Ti2VB2 [#127] by DFT (PBE) → net magnetic moment μ 0.0 Bohr magnetons per atom
Li2ZrSiO5 [#2] by r2SCAN meta-GGA → net magnetic moment μ 0.0 Bohr magnetons per atom